First-principles data

r2SCAN+rVV10 run on CaSi5P5F2 (P-3m1, No. 164) finished: average volume per atom = 19 Å3/atom